Density, by material and method

Fe2Mo3O8 (P63mc)
- calculated, r2SCAN+U: 5.98 g/cm³
- calculated, DFT (r2SCAN): 6.12 g/cm³
- calculated, r2SCANh: 6.11 g/cm³
- lab: 5.96 g/cm³ (kamiokite, measured specific gravity)

tetragonal Mn2Sb (P4/nmm)
- calculated, DFT-PBE: 7.746 g/cm³
- calculated, r2SCAN+rVV10: 7.01 g/cm³
- calculated, DFT (r2SCAN): 6.8 g/cm³
- lab: 6.99 g/cm³ (tetragonal)

H2O (I41/amd)
- calculated, r2SCAN+rVV10: 1.64 g/cm³
- calculated, r2SCAN+D3(BJ): 1.687 g/cm³
- lab: 1.49 g/cm³ (ice VIII, 110 K, data reduced to 1 atm)
- lab: 1.5 g/cm³ (ice VIII, 98 K, high-pressure phase held at 1 atm, cell described as cubic)

Pb(IO3)2 (Pbcn)
- calculated, r2SCAN+rVV10: 6.68 g/cm³
- lab: 6.5 g/cm³ (orthorhombic, 298 K)